Computed values

At the HSE06 level, an aluminum-on-silicon substitution (site 1 of 2) in Co4Mo4GeSi3 in C2, no. 5 (1 of 9 replaced) shows a substitutional energy of 0.25 eV.

According to PBEsol, a neutral vacancy on the cobalt sublattice (next to 4 Al, 4 Co, 3 Ni and 1 Pt) in Al2NiPtCo4 in C2/m, no. 12 (32-atom cell, chemical potentials of the pure elements) has a formation enthalpy of 1.37 eV.

At the HISS level, a neutral Zr vacancy (site 1 of 2) in Zr4AsN2S in P-6m2 (32-atom cell) shows a density of states within about 0.4 eV of the Fermi energy of 0.227 states/eV per atom.

At the PBEsol level, a neutral carbon interstitial defect in SnMg4Sb in P4/mmm, no. 123 (48-atom cell, chemical potentials of the pure elements) shows a formation enthalpy of 1.28 eV.